DFT results

When a La vacancy defect next to H at an interstitial site in rhombohedral perovskite LAO (in its lowest form at each charge) is calculated with r2SCAN (remark: rough, as the host's stress is far from linear; not checked against measurements), the relaxation volume in charge state -2 with the Fermi level at the valence band maximum is 0.5 Å³, the relaxation volume for q = -2, EF at the CBM is 2.4 Å³, the ∂E^f/∂ε_biax, (001) plane, tensile ε > 0, q = -2, EF = VBM is 60 meV/%, the dE_f/dε for uniaxial stress ∥ [100] (ε > 0 in tension, q = -2, EF = E_VBM, min. over orientations) is -51 meV/% and the upper limit over orientations of the formation energy vs. tensile strain slope, uniaxial stress along [100], charge -2, Fermi energy at the valence band edge is 46 meV/%.